Formula, Space group, System, Theory, Remark, Result
reaction Rh(C2H4)2(acac)* → Rh(CH3C(O)CHC(CH2)O)(C2H4)2* + H* on Rh(111) precovered with 6.4 CH3 per nm², -, "1.57 nm² cell, acac: acetylacetonate", optB88-vdW//rev-vdW-DF2, "the same calculation in rev-vdW-DF2 missed its lab check on clean surfaces' barriers; the barrier may be too high, as the path starts above the reactants' lowest state", activation energy from the adsorbed reactant 1.14 eV
bare ruthenium (0001) substrate, -, "band of the antisymmetric C-H stretch of CH3 bonded to three Ru (6 modes per cell) at the reacting site after the step AlMe2* → AlMe* + Me* (earlier: AlMe3 monomer dissociates at its bond to Me), 1.0 nm² cell", r²SCAN+rVV10, "such values missed their lab check in r2SCAN+rVV10; one Me had left the Al atom beforehand, which the equation doesn't show; the product may have lower forms", "mean harmonic wavenumber weighted by IR intensity 2841 1/cm; anharmonic frequency (Morse estimate) 2695 1/cm; harmonic freq. (deuterated, H → D) 2097 1/cm"
"In-Ga-Zn oxide (amorphous, 10:1:1 metal atomic ratio)", -, "O atom (bonded to 4 In; 2.98 Å from the defect) at an O vacancy with one H 2.1 Å away (charge -1; as H on metal; the missing O was bonded to 3 In and 1 Zn; the metals nearest to the vacant site are In at 1.6 Å, In at 1.8 Å, Zn at 2.4 Å, In at 2.8 Å and In at 3.5 Å)", LAK on r²SCAN geometries, "such values missed their lab check; a learned potential made the glass; it may ionize in a larger cell; metals trap two of the electrons, and in HSE06 such forms are almost never as stable as charge +1; the sign means little, as η is near 1", ¹⁷O quadrupolar coupling constant C_Q -1.35 MHz
α-Al2O3, R-3c, "Ni on Al's site, charge -1, spin 1, about C3 symmetry, nucleus: O with 4 Al at 1.83 to 2.01 Å, 4.2 Å from the atom with the most spin, mean of 3 alike", r²SCAN on HSE06 geometries, -, ¹⁷O quadrupolar coupling constant C_Q 2.18 MHz; ∫(ρ↑ − ρ↓) dV over the atom's Voronoi cell 0.003 electrons
amorphous InGaZnO4 surface with 6.9 OH groups per nm², -, "band of the bend of NH bonded to C and Si (mixed with the antisymmetric deformation of CH3 bonded to C; the higher in wavenumber of 2 such; one mode per cell) at the reacting site before the step O-H* + O-SiH2(NHtBu)* → (O)2SiH2* + tBuNH2 (earlier: SiH2(NHtBu)2 binds at O-H and loses NHtBu as tBuNH2), 1.2 nm² cell", rev-vdW-DF2, "such values missed their lab check in r2SCAN+rVV10; one small patch, and a learned potential made the glass", harmonic vibrational frequency 1396 1/cm
hydroxylated (001) surface of monoclinic HfO2 with 7.6 bridging OH groups per nm², -, "loss peak (mostly the O-H stretch of weakly hydrogen-bonded OH bonded to two Hf) in the infrared difference spectrum (after less before, reacting groups only, field normal to the surface, 20 cm-1 line width) of the step O-H* + O-MoO2Cl* → (O)2MoO2* + HCl (earlier: MoO2Cl2 binds at O-H and loses Cl as HCl), 1.1 nm² cell", r²SCAN+rVV10, such values missed their lab check in r2SCAN+rVV10; the product may have lower forms, harmonic vibrational frequency 3734 1/cm
4H-SiC, P63mc, "F on C's site next to Sc on Si's site, 4H polytype, charge 0, on the C site with 4 Si at 1.89 Å and the Si site with 4 C at 1.89 to 1.90 Å", r²SCAN, such values missed their lab check, "initial-state E_B(defective) − E_B(pristine) for C 1s, averaged over 2 atoms 2.5 Å from the defect center -0.79 eV; initial-state chemical shift of the carbon 1s binding energy for one atom 2.9 Å from the centre of the defect, referenced to the perfect lattice -0.91 eV; initial-state E_B(defective) − E_B(pristine) for C 1s, averaged over 2 atoms 3.0 Å from the defect center -0.02 eV; initial-state E_B(defective) − E_B(pristine) for C 1s, averaged over 2 atoms 3.1 Å from the defect center 0.48 eV; initial-state chemical shift of the carbon 1s binding energy for one atom 3.7 Å from the centre of the defect, referenced to the perfect lattice 0.17 eV; initial-state chemical shift of the carbon 1s binding energy for one atom 3.9 Å from the centre of the defect, referenced to the perfect lattice 0.25 eV"
"In-Ga-Zn oxide (amorphous, 1:1:4 metal atomic ratio)", -, "O atom (neighbours Ga at 1.85 Å (which has 4 O), Zn at 1.94 Å (4 O), In at 2.13 Å (3 O); 2.68 Å from the defect) at an O vacancy holding one H (charge -1; as H on metal; the missing O was bonded to 1 In and 2 Zn; nearest metals Zn at 1.6 Å, Zn at 1.8 Å, In at 1.8 Å, Zn at 2.8 Å and In at 2.9 Å)", LAK ΔSCF on r²SCAN geometries, "not checked against measurements; a learned potential made the glass; metals trap two of the electrons, and in HSE06 such forms are almost never as stable as charge +1; without the cell's charged background, about 0.2 eV higher per unit of positive charge", oxygen 1s core-level binding energy minus its mean value in the film without defects -0.37 eV
Ti(OiPr)4 adsorbed on bare GaN(10-10), -, "coverage 0.55 per nm², intact", rev-vdW-DF2//r²SCAN+rVV10, not checked against measurements, "energy of adsorption, negative when adsorption is favorable -3.65 eV"
Si3N4 on polar GaN surfaces, -, N atom (bonded to 1 H at 1.02 Å and 2 Si at 1.72 to 1.75 Å; 2.5 Å from the defect's centre; 2.6 Å into the amorphous Si3N4 from the interface at the Ga face (0001) of GaN) at an N dangling bond (backed by two Si and one Ga) (charge 0; spin moment 1 μB; 1.1 Å into the amorphous Si3N4 from the interface at the Ga face (0001) of GaN) in a stack, HSE06 ΔSCF, atoms' shifts narrowly missed their lab check; one small model of the interface; the mean of any spin-split line; includes this model's interface dipole, N 1s binding energy minus its average over interior sites of the GaN without the defect 0.35 eV
α-quartz SiO2(10-10) with 7.6 vicinal silanols per nm², -, "etch step (*O)3Si(OH) + HF(g) + NH3(g) → (*O)2SiF(OH) + *OH + NH3(g) (HF breaking the Si-O back bond, with NH3 as the proton's relay), 1.31 nm² cell", transition-state theory on HSE06-D3(BJ)//r²SCAN+rVV10 with a ωB97M-V cluster correction, r2SCAN+rVV10 missed its lab check on barriers; a higher saddle may lie on the way; a proton is already shared or passed in the adsorbed state; the products lie above the transition state, log₁₀[k(25 °C)/s⁻¹] for reaction from the adsorbed complex -17.5; log₁₀[k(250 °C)/s⁻¹] for reaction from the adsorbed complex -4.3; log₁₀[k(600 °C)/s⁻¹] for reaction from the adsorbed complex 2.7
amorphous indium zinc oxide with an atomic In:Zn ratio of 1:3, -, "O atom (bonded to 1 In and 3 Zn at 1.96 to 2.18 Å), defect-free, quenched sample 7", r²SCAN, such values missed their lab check; a learned potential made the glass, ¹⁷O quadrupolar coupling constant C_Q -2.20 MHz; EFG asymmetry parameter η 0.84